Within DFT-PBE, WMn (Pm-3m) is found to have a maximum on-site magnetic moment of 0.88 Bohr magnetons, a magnetization of 0.00 T, a spin polarization ratio at the Fermi energy (absolute value) of 0.0 % and a lowest energy among non-FM spin configurations, referenced to FM of -19.9 meV per magnetic atom.

Within r²SCAN+U+rVV10, Rb₂MnTiCl₆ (C2/m, monoclinic) (remark: the magnetic order is undecided) is found to have a maximum on-site magnetic moment of 4.42 Bohr magnetons, a magnetization of 0.00 T and a lowest energy among non-FM spin configurations, referenced to FM of -91.9 meV per magnetic atom.

Within r²SCAN+U, Cu₄Mn₃O₈ (I4/mmm, tetragonal) is found to have a maximum on-site magnetic moment of 4.24 Bohr magnetons, a magnetization of 0.54 T, a spin polarization ratio at the Fermi energy (absolute value) of 18 % and a lowest energy among non-FM spin configurations, referenced to FM of 40 meV per magnetic atom.

Within DFT-r2SCAN, Ca₅Ti₂N₁₀ (I4/mmm, tetragonal) is found to have a maximum on-site magnetic moment of 0.32 Bohr magnetons, a magnetization of 0.10 T and a spin polarization ratio at the Fermi energy (absolute value) of 88 %.